amorphous Al2O3 with 7.2 OH per 100 Å² of surface, reaction [C6H5O3P]H* + MoCl5 → [C6H5O3P]MoCl4* + HCl at a full inhibitor layer of phenylphosphonic acid (bound by PhPO3H2 + OH* → PC6H6O3* + H2O; 3.6 per nm²), less one molecule per cell,, lateral cell area: 1.11 nm² | r2SCAN+rVV10 (remark: an unconfirmed saddle; one patch of a glass that a learned potential made; the reference layer relaxed to a lower form; the slab has a lower form) | reacting H-Cl distance at the transition state: 1.42 Å | reacting Mo-O distance at the transition state: 2.11 Å | reacting O-H distance at the transition state: 1.44 Å | reacting Mo-Cl distance at the transition state: 2.56 Å